Computed values

| formula | symmetry | system | method | remark | formation energy per atom [eV/atom] |
|---|---|---|---|---|---|
| Ge<sub>4</sub>Se<sub>3</sub>Te | P2<sub>1</sub>/m | free-standing 2D crystal, 1 ML | rev-vdW-DF2 | - | -0.07 |
| CaPtGe | Imm2 | - | LDA | doubtful: it includes the strain energy of another functional's geometry | -0.93 |
| Ti<sub>5</sub>In intermetallic | P-62m | - | r²SCAN+SOC | doubtful: it includes the strain energy of another functional's geometry | -0.09 |
| Ba<sub>2</sub>H<sub>2</sub>SeTe<sub>3</sub>Y<sub>2</sub> | Fmmm | - | HSE06 | - | -1.53 |